reaction Me-amd* + HI* → HMe-amd* + I* on Cu(111), HMe-amd: N,N'-dimethylacetamidine, Me-amd: N,N'-dimethylacetamidinate
functional: r²SCAN+rVV10//rev-vdW-DF2
remark: the same calculation in rev-vdW-DF2 missed its lab check; probably too high; no saddle, as the path falls straight to the products; the top lies below the separated reactants or products
energy of the proposed path's top above the separately adsorbed reactants: -0.08 eV

hydrogen-transfer step CH3OH* + Me-amd* → CH3O* + HMe-amd* over Ru(10-15), HMe-amd: N,N'-dimethylacetamidine, Me-amd: N,N'-dimethylacetamidinate
functional: optB88-vdW//rev-vdW-DF2
remark: the same calculation in rev-vdW-DF2 missed its lab check; no saddle, as the path falls straight to the products
energy of the proposed path's top above the separately adsorbed reactants: 0.37 eV